Computed values

We ran rigid-ion Morse (force field) on Ca3GeO5 [No. 215] and found that its Hill-averaged shear modulus G_H is 21.57 GPa, its aggregate Young's modulus Y (VRH) is 60.08 GPa, its elastic tensor component C11 is 107.8 GPa, its elastic tensor component C12 is 85.65 GPa, its elastic tensor component C44 is 33.60 GPa and its VRH Poisson's ratio is 0.392.
When MgZn2Se3 (magnesium zinc selenide) [No. 156] is calculated with BEEF-vdW, the volume is 25.1 A^3/atom.